When the reaction O-SiH(NMe2)2* + H2O → O-SiH(NMe2)(OH)* + HNMe2 (co-reactant's ligand exchange; following O-H* + SiH(NMe2)3 → O-SiH(NMe2)2* + HNMe2; the grafted Si is bonded to one O of the surface) on amorphous SiO2 with 4.1 OH per nm² (1.45 nm² cell) is calculated with HSE06-D3(BJ)//r2SCAN+rVV10 (remark: r2SCAN+rVV10 missed its lab check on barriers; a higher saddle may lie on the way; one patch of a glass that a learned potential made), the barrier height referenced to the adsorbed state is 0.57 eV, the ETS relative to separated reactants is 0.06 eV and the maximum uphill energy along the full pathway through desorption, from any state to any later one is 0.57 eV.
We ran rev-vdW-DF2//r2SCAN+rVV10 on the reaction SiHCl2* → SiCl2* + H* (decomposition of an adsorbed fragment; the group's H moves to a surface Si atom that is three or more bonds from its site, and its Si atom bonds to a surface Si atom that is two bonds from its site) at the two atoms of one dimer (Si-SiHCl2 and Si-H) on otherwise clean Si(001)-2×1 (2.36 nm² cell) (remark: r2SCAN+rVV10 missed its lab check on barriers; a lower path may exist) and found that its Ea from the start of the path is 1.45 eV, its reverse activation energy is 2.27 eV and its overall barrier height, largest energy difference between any state and a later, higher one is 1.45 eV.